Calculated properties

According to GGA-PBE, BaLaSn2O6 (R32) has an energy of formation of -2.24 eV/atom.
At the LDA level, rhombohedral graphite (C) (R-3m) (started as C2/m) (remark: doubtful: the gap is so narrow that the bands may be crossed or inverted) shows a theoretical band gap of 0.04 eV. When C (diamond, Fd-3m) is measured, the band gap is 5.47 eV (undoped).